Within DFT-r2SCAN, a Ga atom (bonded to 5 O; 3.76 Å from the defect) at an O vacancy (charge +2; the missing O was bonded to 2 Ga and 1 Zn; nearest metals Ga at 1.8 Å, Zn at 2.0 Å, Ga at 2.1 Å, Ga at 3.3 Å and Ga at 3.7 Å) in a-InGaZnO4 (low density, 5.53 g/cc) (remark: not checked against measurements; a learned potential made the glass; without the cell's charged background, about 0.2 eV higher per unit of positive charge; with the core hole its sign may differ) is found to have an initial-state ΔBE(Ga 1s) vs. the Ga mean in the defect-free film of 0.38 eV and a Ga 1s binding energy shift without final-state effects, relative to the same atom in the absence of the defect of 0.48 eV.